Computed values

[r2SCAN] Mg at the Σ3 (112)[1-10] symmetric tilt grain boundary in fcc Al, 1.28 solute atoms per nm² (remark: this method missed its lab check): segregation energy at the most favorable segregation site, referenced to the lowest-energy bulk Al site (negative means segregation is favorable) = -0.23 eV